First-principles data

HCl-covered Ge(111):H (one H atop each top-layer Ge atom, 1.6 adsorbed HCl per nm²) (1.25 nm² cell) was studied in r2SCAN+rVV10 (remark: a rebuilt layer, which a real surface needn't reach; from a provisional projection), where its mean Cl-H ICOHP for added chlorine bonded to 1 H equals -7.66 eV and its mean Cl-H bond order (ICOBI) for added Cl bonded to 1 H equals 0.87.